r2SCAN meta-GGA gives the (112) surface of HgCd<sub>2</sub>TeSe<sub>2</sub> (Imm2, orthorhombic) a surface energy of 0.36 J/m².
r2SCAN meta-GGA gives the (11-20) surface of Cr2Te3 (P-31c) a surface energy of 0.59 J/m².
r2SCAN+rVV10 gives the (100) surface of Cu<sub>3</sub>ZnTe<sub>4</sub> (Cm, monoclinic) a surface energy of 0.48 J/m².
r2SCAN+rVV10 gives the (101) surface of NaCd<sub>4</sub>BiAs<sub>4</sub> (P2/m, monoclinic) a surface energy of 0.59 J/m².
r2SCAN meta-GGA predicts that the (013) surface of AcBiThO<sub>6</sub> (Imm2, orthorhombic) has a surface energy of 0.35 J/m².
r2SCAN meta-GGA predicts that the (212) surface of VMnC (P2<sub>1</sub>2<sub>1</sub>2, orthorhombic) has a surface energy of 2.50 J/m².
r2SCAN meta-GGA gives the (10-4) surface of MgAlH<sub>5</sub> (P2<sub>1</sub>/c, monoclinic) a surface energy of 0.44 J/m².
r2SCAN meta-GGA gives the (20-23) surface of Cr2TeSe (P-6m2) a surface energy of 0.49 J/m².
r2SCAN meta-GGA predicts that the (0001) surface of TiCr<sub>3</sub>Al<sub>2</sub> (P-3m1, trigonal) has a surface energy of 1.74 J/m².
r2SCAN+U predicts that the (211) surface of Mo<sub>2</sub>O<sub>3</sub> (Pbcn, orthorhombic) has a surface energy of 1.89 J/m².
r2SCAN meta-GGA predicts that the (210) surface of ZrReSi (Pnma, orthorhombic) has a surface energy of 1.91 J/m².
r2SCAN+rVV10 gives the (001) surface of ScTeI (Pmmn) a surface energy of 0.12 J/m².
r2SCAN meta-GGA gives the (110) surface of V2NiCuSi2 (Pmn21) a surface energy of 2.32 J/m².
r2SCAN meta-GGA gives the (100) surface of La<sub>2</sub>MgGeO<sub>6</sub> (Fdd2, orthorhombic) a surface energy of 1.34 J/m².
r2SCAN meta-GGA gives the (100) surface of CaFeSn3 (Pm-3n) a surface energy of 0.67 J/m².
r2SCAN meta-GGA gives the (110) surface of MnCoSi<sub>2</sub> (P2<sub>1</sub>, monoclinic) a surface energy of 1.86 J/m².